Computed values

Compound & Space group & Theory & Electrical resistivity of a square nanowire 8 nm wide at 300 K (r2SCAN) [μΩ·cm] \\
\hline
Ca3Re2N6 & I4/mmm & r²SCAN & 60.6 \\
CsRh2P2 & I4/mmm & r²SCAN & 27.6 \\
Ca2Pd2Al & #71 & r²SCAN & 12.3 \\
Na3BaSrN & #156 & r²SCAN & 19.8 \\